glassy WO3, reaction W-O + HBr → W-Br + H-O of one molecule with one W-O bond, at one 1.91 Å bond picked as typical, with the attacked W bonded to 5 O, and the leaving O to 2 W at an angle of 108° to the bond, in the product by r2SCAN+rVV10 (remark: a learned potential made the glass; its cells are open ones, with large voids; the attacked bond doesn't fully break) → W–O distance for the scissile bond (attacked to departing atom) 2.15 Å, distance between the attacked W and the Br of the molecule 2.57 Å, distance between the Br of the molecule and the transferred H 2.60 Å, O···H distance (leaving atom to transferred atom) 0.98 Å